Simulation summary

When Ca4Ir2HgGe in I4/mcm is calculated with r²SCAN, the V/N is 24 Å³/atom.

When Sn3O4F4 in C2/c is calculated with r²SCAN+rVV10, the V/N is 13 Å³/atom.